First-principles data

formula, space group, case, functional, Sb isomer shift δ (vs. InSb) [mm/s], quadrupolar coupling constant at the Sb nucleus [mm/s], Vzz at the Sb nucleus [×10²¹ V/m²], Sb-site field-gradient asymmetry parameter
Rb2 Sb2 Se6 U1, C2/m, 121Sb Mössbauer spectrum, r²SCAN+rVV10, -8.13, 1.44, -3.29, 0.32